At the optB88-vdW level, BiSb5Te9 [P3m1] shows a theoretical gap between filled and empty levels of 0.185 eV.
At the PBEsol+U level, Co incorporated on the Zn sublattice (Co_Zn) in ilmenite-type zinc metatitanate (sublattice concentration 1/8) shows a theoretical gap between filled and empty levels of 0.000 eV.
At the HISS level, Sr incorporated on the Tb sublattice (Sr_Tb) in Ba3Tb2O5Cl2 [I4/mmm] (sublattice concentration 1/4) shows a theoretical gap between filled and empty levels of 1.555 eV, a net spin moment of the cell of 19 μB and a largest spin moment on one atom of 6.583 μB.
At the HSE06 level, CdCoC2O6 [R-3] shows a theoretical gap between filled and empty levels of 4.342 eV and a largest spin moment on one atom of 2.712 μB.
According to r2SCAN, As incorporated on the Si sublattice (As_Si) (site 5 of 7) in Si11C [Pmm2] (sublattice concentration 1/44) has a theoretical gap between filled and empty levels of 0.000 eV.
At the r2SCAN level, Sc incorporated on the Ti sublattice (Sc_Ti) in titanium disulfide (TiS2) [I41/amd] (sublattice concentration 1/8) shows a theoretical gap between filled and empty levels of 0.000 eV.
At the PBEsol level, a neutral S vacancy (site 4 of 4) in Pb4Sn3S4Se3 [Cm] (42-atom cell) shows a theoretical gap between filled and empty levels of 0.000 eV.
According to DD-r²SCANH, a neutral native Mo interstitial (Mo_i) in ordered W0.5Mo0.5Se2 [P-6m2] (24-atom supercell) has a theoretical gap between filled and empty levels of 0.000 eV.
According to r²SCAN+rVV10, ordered Sn0.0625Ge0.0625Si0.875 [Cm] has a theoretical gap between filled and empty levels of 0.000 eV.
According to PBEsol0, a neutral O vacancy (V_O) (next to 2 Fe and 2 Ti) in ferropseudobrookite (iron dititanate) (48-atom supercell) has a theoretical gap between filled and empty levels of 0.579 eV and a largest spin moment on one atom of 3.529 μB.
According to HSE06+D3(BJ), Ti incorporated on the Nb sublattice (Ti_Nb) in AuNbS3 [P21/m] (sublattice concentration 1/6) has a theoretical gap between filled and empty levels of 0.000 eV.
According to mBJ, a neutral Mg vacancy (site 3 of 3) in SrMg3SnN4 [Cm] (27-atom cell) has a theoretical gap between filled and empty levels of 0.065 eV.
At the PBEsol level, Ag incorporated on the Ge sublattice (Ag_Ge) in K2MnGeF6 [R-3] (sublattice concentration 1/4) (remark: doubtful: the cell's symmetry or starting geometry may have kept it from a lower structure) shows a theoretical gap between filled and empty levels of 0.000 eV.
According to DD-RSH-CAM, Bi incorporated on the Mn sublattice (Bi_Mn) in cesium tetrachloromanganate(II) (Cs2MnCl4) [C2/m] (sublattice concentration 1/4) has a theoretical gap between filled and empty levels of 2.611 eV, a net spin moment of the cell of 4 μB and a largest spin moment on one atom of 4.675 μB.
At the HSE06 level, a neutral Si vacancy (V_Si) (site 6 of 13) in ordered Sn0.1875Si0.8125 [Cm] (48-atom supercell) shows a theoretical gap between filled and empty levels of 0.000 eV.
At the PBEsol level, Ge incorporated on the P sublattice (Ge_P) (site 1 of 2) in ordered GaP0.5As0.25Sb0.25 [P2221] (sublattice concentration 1/8) shows a theoretical gap between filled and empty levels of 0.000 eV.